Computed values

According to HSE06 on r2SCAN geometries, an O atom (bonded to 2 Ga and 1 Zn; 3.75 Å from the defect) at interstitial H (charge -1; as a hydroxyl; nearest metals Ga at 2.5 Å, Zn at 2.5 Å, Zn at 2.5 Å, Zn at 2.6 Å and Ga at 2.7 Å) in amorphous oxide of Ga and Zn in the atomic ratio 2:1 (remark: such values missed their lab check; a learned potential made the glass; metals trap two of the electrons; includes a lasting rearrangement of the glass) has a ¹⁷O quadrupole coupling constant (C_Q) of 4.46 MHz.
According to PBEsol on r2SCAN geometries, vacancy-mediated germanium diffusion in HfN (Fm-3m, cubic) (on N's site, paired with a vacancy of N, rich limits set by the pure elements or spontaneous vacancies, ignoring other compounds) (remark: the same calculation in r2SCAN missed its lab check; diffusion in real samples may be far faster) has an E_a for diffusion, equilibrium c_v, Hf-rich of 3.49 eV and an E_a for diffusion, equilibrium c_v, N-rich of 5.38 eV.
According to rev-vdW-DF2, SiH2I2 on Ni/Si-terminated NiSi(111) with 8.6 preadsorbed CO per nm² (1.16 nm² cell) (remark: this method missed its lab check on clean surfaces; the surface itself rearranges; it may split as it lands) has a ΔE_ads (negative for stable adsorption) of -0.44 eV.
According to ωB97M-V/C-PCM//B3LYP-D4, aqueous hydrolysis of the Si–O bond in the Zr silicate model cluster Si(OH)3-OZr(OH)3 with the assistance of H3PO4 (3 further explicit waters, etchant at 1 mol/L, associative path) (remark: this method missed its lab check; includes the metal's uptake of water; the metal may hold too few waters; forms with a further bridge, which can be much lower, were left out) has a relative Gibbs energy of TS3 (Si-O scission, 25 °C, separated reactants = 0) of -2.1 kJ/mol.
According to r2SCAN molecular dynamics, the recoil ejection of SiBr from the surface of HBr-modified Si(100) (0.8 HBr nm⁻² added to the bare p(2×2) buckled-dimer surface) (kick along the outward normal to the group SiBr as a whole, which has 3 Si-Si bonds to the surface and whose Si lies 2.09 Å below the highest atom, 1.18 nm² cell at 0 K, one trajectory after a recoil of 17.86 eV) has a potential energy change at 74.77 fs of 8.12 eV, a potential energy change at 89.33 fs of 8.97 eV, a potential energy change at 102.41 fs of 9.48 eV and a potential energy change at 115.61 fs of 9.80 eV.
At the r²SCAN level, a regular Si–Si bond near the relaxed Si0.25Ge0.75(001)/SiO2 interface (1.3 Å into the Si0.25Ge0.75 from interface 2, at a site bonded to 1 Ge + 2 O + 1 Si) (remark: one site in one model; shallow levels aren't counted) shows a defect charge q stable over the whole Si0.25Ge0.75 bandgap of 0.00 e.
According to HSE06 on r2SCAN geometries, an O atom (bonded to 4 Zn at 1.94 to 2.06 Å) in amorphous Ga-Zn oxide (Ga:Zn = 1:5) (defect-free, quenched sample 6) (remark: such values missed their lab check; a learned potential made the glass) has a ¹⁷O quadrupole coupling constant (C_Q) of 2.59 MHz.
At the TASK on r2SCAN geometries level, phosphorus-doped ZnSe (F-43m) with a dopant concentration of 6.9×10²⁰ atoms/cm³ (3.12% of the selenium replaced) (periodic array of neutral dopants, at the undoped r2SCAN lattice, no spin-orbit coupling) (remark: the same calculation in HSE06 missed its lab check) shows a calculated ΔE_g (undoped host, same hole density, jellium background) of 0.019 eV, an optical band gap widening (undoped host, same hole concentration, jellium background) of 0.291 eV, a hole effective mass from the plasma frequency (undoped host in jellium, same p) of 0.697 m_0 and an unscreened intraband plasma energy ħω_p of the undoped host cell charged with an equal number of holes in jellium of 1.17 eV.
According to LAK on r2SCAN geometries, an O atom (bonded to 1 In, 2 Ga and 1 Zn; 3.01 Å from the defect) at an O vacancy holding one H (charge -1; as H on metal; the missing O was bonded to 1 In and 2 Ga; nearest metals Ga at 1.9 Å, Ga at 1.9 Å, Zn at 3.0 Å, Ga at 3.1 Å and Ga at 3.2 Å) in amorphous multicomponent oxide with In, Ga and Zn cations in a mole ratio of 1:2:1 (remark: such values missed their lab check; a learned potential made the glass; it may ionize in a larger cell; metals trap two of the electrons, and in HSE06 such forms are almost never as stable as charge +1; includes a lasting rearrangement of the glass) has a ¹⁷O quadrupole coupling constant (C_Q) of -2.33 MHz.
According to PBEsol ΔSCF on r2SCAN geometries, the complex formed by zinc at the gallium position and lithium at an interstitial site (Zn_Ga–Li_i) in β-Ga2O3 (C2/m, monoclinic) (charge 0, on the Ga site with 6 O at 1.94 to 2.07 Å, atom: Zn with 6 O at 1.91 to 2.29 Å and 1 Li at 2.25 Å, part of the defect) (remark: such values missed their lab check, which had only other elements) has a Zn 2p core-level binding energy shift relative to substitutional Zn on the Ga site in charge state -1 of 0.79 eV.
At the DD-r2SCAN level, the complex formed by carbon at the oxygen position and hydrogen at an interstitial site (C_O–H_i) in ordered Hf0.5Zr0.5O2 (Pc, monoclinic) (on the O site with 2 Hf + 2 Zr neighbours at a mean 2.19 Å, net spin 1 μB at charge 0 and 0 μB at charge -1, in a metastable form at charge 0) (remark: one charge is never the lowest (negative U); such values missed their lab check) shows an E(q = 0, R_eq of q = -1) − E(q = 0, R_eq of q = 0) of 1.05 eV, a Huang–Rhys factor S for relaxation in charge state 0 from the geometry of charge state -1 of 29, an effective phonon energy at charge 0, 0/-1 configuration coordinate of 30 meV, an E(q = -1, R_eq of q = 0) − E(q = -1, R_eq of q = -1) of 1.11 eV, a Huang–Rhys factor S for relaxation in charge state -1 from the geometry of charge state 0 of 30 and an effective phonon energy at charge -1, 0/-1 configuration coordinate of 31 meV.
According to r²SCAN, N replacing O near the interface of SiO2 on the polar Al0.25Ga0.75N surfaces (5.5 Å into the amorphous SiO2 from interface 2, the N face, (000-1), of Al0.25Ga0.75N against SiO2, at a site bonded to 2 Si, Fermi level at the VBM of Al0.25Ga0.75N, against N2 molecules and O2 molecules) (remark: one site in one model; its depth differs with its charge; not checked against measurements) has a formation energy of the defect with charge q = -1 of 7.51 eV.
At the RPBE//rev-vdW-DF2 level, *Mo(NH)(PF3)2 → *Mo(NH)(PF3) + *PF3 on β-Mo2N(001) (Mo/N-terminated) (remark: only an estimate, as no saddle converged) shows a reaction barrier measured from the adsorbed reactant of 0.91 eV.
At the r2SCAN+rVV10 level, an N atom (bonded to 2 C and Ta; one of 3 alike) of intact adsorbed Ta(NMe2)5 on pristine (-111) facet of m-ZrO2 (coverage 0.75 per nm²) (remark: partly dissociated, with a bond stretched by over 18%) shows a shortest N–C bond length of 1.43 angstrom, a longest N-C bond distance of 1.46 angstrom, a bond length d(N-Ta) of 2.02 angstrom and a height h above the top non-H atom of the adsorbate-free slab of 2.4 angstrom.
At the PBEsol with a finer k-mesh on r2SCAN+rVV10 geometries level, an MFM capacitor at V = 0 (film: Pca21 ZrO2 (111), both electrodes: Ru (0001)) (8 cation planes thick, hcp Ru strained to fit the film, abrupt single-domain model, polarization counted from cubic fluorite) (remark: the same calculation in r2SCAN+rVV10 missed its lab check; includes any change in the interface's bonding) shows a change in electron Schottky barrier height on polarization reversal (P away from minus toward the electrode) of -0.22 eV.
According to RPBE//rev-vdW-DF2, the reaction SiHCl* → SiCl* + H* on Co/Si-terminated CoSi(100) precovered with 13.7 Si per nm² (1.17 nm² cell) (remark: not checked against measurements; the surface itself rearranges) has a ΔE_rxn (species adsorbed separately) of -0.74 eV.
At the r2SCAN+rVV10 level, one H atom on free-standing monolayer h-BN with a single B vacancy whose 3 rim atoms are replaced by O (remark: barely checked against measurements) shows a binding energy at the most stable site (relative to the free atom, positive if bound) of 0.07 eV, a deepest-site binding energy relative to ½ H2 (negative if favourable) of 2.25 eV and an energy relative to an adatom on the pristine sheet, at its deepest site of 0.00 eV.
According to r²SCAN, Be_i in amorphous Ta50Si20N30 (relaxed from the largest voids, mean over sites) (remark: not checked against measurements; a learned potential made the glass) has a heat of solution relative to bulk Be of 0.17 eV.
At the HSE06-D3(BJ)//r2SCAN+rVV10 level, the reaction OH* + N2H4 → NHNH2* + H2O (surface group's replacement) on hydroxylated wurtzite ZnO(0001) surface with a bridging OH density of 5.6 nm⁻² (1.08 nm² cell) (remark: not checked against measurements; the polar slab has an unscreened field) shows an E_rxn at the most stable site found (separated products vs. separated reactants) of -0.46 eV.
At the HSE06 ΔSCF on r2SCAN geometries level, the O atom (of those within 4 Å) whose 1s level changes most at interstitial H (charge -1) in amorphous In-Zn oxide (In:Zn = 1:3) (remark: not checked against measurements; a learned potential made the glass; some sites may ionize in a larger cell; some sites aren't minima in HSE06; some sites include a lasting rearrangement of the glass; most sites probably have a lower form) shows an O 1s binding energy shift scatter (1σ, 28 sites) of 0.34 eV.
At the RPBE-D3(0) on r2SCAN+rVV10 geometries level, one sulfur atom on suspended defect-free graphene (remark: r2SCAN+rVV10 missed the one such barrier measured; bonds of the sheet break open; partly strain, at r2SCAN+rVV10's lattice constant) shows an energy of the membrane-crossing transition state relative to the separated atom and sheet of 8.29 eV.
According to PBE0-D3(BJ)/SMD//B3LYP-D4, the aqueous-phase reaction between HF and Si(OH)3(OGeF3) forming Si(OH)4 and GeF4 (undissociated molecules at 1 mol/L in pure water, no explicit solvent) (remark: checked against only a few measurements; the continuum hydrates HF too weakly) has a ΔG of reaction (25 °C) of -4.8 kJ/mol.
At the r²SCAN level, an O atom (bonded to 1 In and 3 Zn; 3.91 Å from the defect) at an O vacancy (charge 0; the missing O was bonded to 2 In and 2 Zn; nearest metals In at 1.7 Å, Zn at 1.9 Å, Zn at 2.1 Å, In at 2.9 Å and Zn at 3.2 Å) in amorphous oxide of In and Zn in the atomic ratio 1:5 (remark: not checked against measurements; a learned potential made the glass; it may ionize in a larger cell; with the core hole its sign may differ) shows an initial-state O 1s core-level binding energy shift relative to the O average in the defect-free film of 0.05 eV and an initial-state O 1s core-level binding energy shift relative to the same atom in the defect-free structure of 0.03 eV.
According to HSE06-D3(BJ)//r2SCAN+rVV10, the reaction O-BMe2* + NH3 → O-BMe(NH2)* + CH4 (co-reactant's ligand exchange; following O-H* + BMe3 → O-BMe2* + CH4; the grafted B is bonded to one O of the surface) on α-cristobalite SiO2(101) surface with 4.9 single silanol groups/nm² (1.63 nm² cell) has a post-reaction slab LUMO (vs. vacuum, any volatile product removed) of -1.18 eV.
According to rev-vdW-DF2, atomic H adsorbed on Si-terminated Mo3Si(110) precovered with 17.7 F per nm² (1.35 nm² cell) (remark: the surface itself rearranges) has a Bader net charge Q_ads of -0.40 e, a Δφ on adsorption of -0.04 eV and a highest-frequency harmonic mode of the adsorbate of 1550 cm⁻¹.
According to HSE06 on r2SCAN geometries, an O atom (bonded to 3 Ga; 3.48 Å from the defect) (the lower in coupling of 2 such) at an O vacancy (charge +2; the missing O was bonded to 3 Ga; nearest metals Ga at 2.2 Å, Ga at 2.6 Å, Ga at 2.9 Å, Ga at 3.1 Å and Ga at 3.1 Å) in amorphous oxide of In and Ga in the atomic ratio 1:5 (remark: such values missed their lab check; a learned potential made the glass) has a ¹⁷O quadrupole coupling constant (C_Q) of 5.75 MHz.
According to r²SCAN, platinum at the lithium position (Pt_Li) in ferroelectric LiNbO3 (R3c, rhombohedral) has a QTAIM charge of the Pt atom with the defect in the +5 charge state of 1.95 e, a QTAIM charge of the Pt atom with the defect in the +4 charge state of 1.81 e, a QTAIM charge of the Pt atom with the defect in the +3 charge state of 1.63 e, a QTAIM charge of the Pt atom with the defect in the +1 charge state of 0.94 e, a QTAIM charge of the Pt atom with the defect in the -1 charge state of 0.21 e and a QTAIM charge of the Pt atom with the defect in the -2 charge state of 0.20 e.
According to CCSD(T)//ωB97X-D3(BJ), the gas-phase ion-pair formation e⁻ + InCl2(NC4H8) → InCl(NC4H8)⁺ (as loosely held pieces) + Cl⁻ + e⁻ (ligand: pyrrolidino) (remark: not checked against measurements) has a 0 K thermochemical threshold energy of 5.05 eV.
According to CCSD(T)//ωB97X-D3(BJ), the gas-phase dissociative electron attachment e⁻ + Si(NH2)(OMe)3 → Si(NH2)(OMe)2 + OCH3⁻ (remark: not checked against measurements) has a 0 K thermochemical threshold energy of 3.84 eV.
At the HSE06-D3(BJ) on r2SCAN+rVV10 geometries level, a bilayer of α-In2Se3-type In2S3 (fourfold side up) on α-In2Se3-type In2S3 (fourfold side down) sliding from AbBcA BaCcB to AbBcA CbAaC stacking (at -2% biaxial strain, sites lettered from the bottom, anions in capitals) (remark: not checked against measurements; a layer's own planes slip at some shifts, so it may keep its form only by symmetry) shows a change in the electrostatic potential step (top vacuum minus bottom vacuum) of 6.7 mV and a 2D switchable OOP polarization (half the absolute change in dipole moment per area) of 0.030 pC/m.
At the HSE level, sodium at an interstitial site (Na_i) in ordered AlSb0.125As0.875 (F-43m, cubic) (an ordered alloy) shows a d_min(Na–Al), q = +1 of 2.67 angstrom.
According to ωB97X-D3(BJ), the reactant complex of the gas-phase ligand exchange Cu(P(CH3)3)(acac) + SiH3N(CH3)2 → Cu(N(CH3)2)(P(CH3)3) + SiH3OC(CH3)(CHC(CH3)(O)) (singlet; acac: acetylacetonate) has an entropy relative to the separated reactants at 298 K and 1 bar of -186.9 J/(mol K) and a sum of Hirshfeld atomic charges Σq over the fragment from reactant 1 of -0.04 e.